Computed values

PbSe2 (I4/mcm) ([100] axis strained uniaxially by +1.5%) was studied in sX-LDA, where its energy relative to the unstrained cell equals 0.567 meV/atom and its uniaxial stress, positive in tension equals 0.495 GPa.
Within LDA, SrO2 (Immm) (-2% uniaxial strain along [100]) is found to have an energy relative to the unstrained cell of 1.630 meV/atom and a uniaxial stress, positive in tension of -1.776 GPa.
Within PET-OMat-S+D3(BJ) (machine-learned potential), β-MoSi2 (P6222) (+2.4% biaxial strain in the (10-10) plane) is found to have an energy relative to the unstrained cell of 22.03 meV/atom and a mean in-plane stress, positive in tension of 10.72 GPa.
Within MS2, TiAuGa (F-43m) (-1.2% biaxial strain in the (001) plane) is found to have an energy relative to the unstrained cell of 2.704 meV/atom and a mean in-plane stress, positive in tension of -1.727 GPa.
Within PBEsol, inverse perovskite InNTi3 (+1% isotropic strain within the (001) plane) is found to have an energy relative to the unstrained cell of 0.592 meV/atom and a mean in-plane stress, positive in tension of 1.213 GPa.
Al3PSb2 (Imm2) (+1.5% isotropic strain within the (001) plane) was studied in PBEsol+D3, where its energy relative to the unstrained cell equals 3.216 meV/atom and its mean in-plane stress, positive in tension equals 1.299 GPa.
BiInO8Ta2 (P-1) (+1.6% isotropic strain within the (001) plane) was studied in MACE-MPA-0 (machine-learned potential), where its energy relative to the unstrained cell equals 3.985 meV/atom and its mean in-plane stress, positive in tension equals 2.904 GPa.
Cd3ZnS3Te (P3m1) (-1.5% biaxial strain in the (0001) plane) was studied in PET-OMat-S (machine-learned potential), where its energy relative to the unstrained cell equals 2.930 meV/atom and its mean in-plane stress, positive in tension equals -1.178 GPa.
Within PBEsol, TaNb3As2P2 (Cm) (-2.4% biaxial strain in the (001) plane) is found to have an energy relative to the unstrained cell of 17.92 meV/atom and a mean in-plane stress, positive in tension of -7.573 GPa.
chalcopyrite AgInS2 (I-42d) (-1.5% isotropic strain within the (001) plane) was studied in r2SCAN, where its energy relative to the unstrained cell equals 1.576 meV/atom and its mean in-plane stress, positive in tension equals -0.672 GPa.
Within MACE-MPA-0 (machine-learned potential), Fe2CoNiPd4P4 (I-42m) (+4.5% shear strain between [100] and [001]) is found to have an energy relative to the unstrained cell of 4.198 meV/atom and a shear stress of 2.315 GPa.
Within PBEsol, Sr2PbO4-type Cd2O4Sn (+1.2% isotropic strain within the (100) plane) is found to have an energy relative to the unstrained cell of 2.518 meV/atom and a mean in-plane stress, positive in tension of 2.619 GPa.
ordered Sn0.25Si0.25Ge0.5 (P3m1) ([1-100] axis strained uniaxially by +1.5%) was studied in r2SCAN, where its energy relative to the unstrained cell equals 1.944 meV/atom and its uniaxial stress, positive in tension equals 1.651 GPa.
InGaTe2 (I4/mcm) (-1% uniaxial strain along [100]) was studied in MACE-MPA-0 (machine-learned potential), where its energy relative to the unstrained cell equals 0.235 meV/atom and its uniaxial stress, positive in tension equals -0.241 GPa.
Within MS2, AlO4V (F-43m) (+1% isotropic strain within the (001) plane) is found to have an energy relative to the unstrained cell of 0.895 meV/atom and a mean in-plane stress, positive in tension of 0.718 GPa.
pyrite-type SnO2 (Pa-3) (-0.5% uniaxial strain along [111]) was studied in N12, where its energy relative to the unstrained cell equals 0.314 meV/atom and its uniaxial stress, positive in tension equals -1.502 GPa.
Within MACE-MPA-0 (machine-learned potential), Ag4KRb3Se4 (I4mm) (+1.8% shear deformation between [001] and [110]) is found to have an energy relative to the unstrained cell of 0.252 meV/atom and a shear stress of 0.159 GPa.
C4Si3Ti (P3m1) ([1-100] axis strained uniaxially by +0.8%) was studied in PET-OMat-S (machine-learned potential), where its energy relative to the unstrained cell equals 0.829 meV/atom and its uniaxial stress, positive in tension equals 2.913 GPa.
Within r2SCAN, BaAgP (P-6m2) (-1.5% uniaxial strain along [0001]) is found to have an energy relative to the unstrained cell of 1.763 meV/atom and a uniaxial stress, positive in tension of -1.330 GPa.
Within PET-MAD-S 1.6 (machine-learned potential), AlO3Y (Imma) ([100] axis strained uniaxially by -3%) is found to have an energy relative to the unstrained cell of 10.86 meV/atom and a uniaxial stress, positive in tension of -11.69 GPa.
Within PBEsol, GaN3ScY (P3m1) ([1-100] axis strained uniaxially by +0.5%) is found to have an energy relative to the unstrained cell of 0.156 meV/atom and a uniaxial stress, positive in tension of 0.910 GPa.
As2Cd (I4122) ([110] axis strained uniaxially by -2.4%) was studied in PBEsol, where its energy relative to the unstrained cell equals 3.004 meV/atom and its uniaxial stress, positive in tension equals -1.509 GPa.
B2BaMgS6Sr (Cm) (-2% isotropic strain within the (100) plane) was studied in r2SCAN, where its energy relative to the unstrained cell equals 6.444 meV/atom and its mean in-plane stress, positive in tension equals -2.430 GPa.
Within PET-OMAD-S (machine-learned potential), tetragonal KN3 (I4/mcm) (-3% uniaxial strain along [100]) is found to have an energy relative to the unstrained cell of 1.786 meV/atom and a uniaxial stress, positive in tension of -1.167 GPa.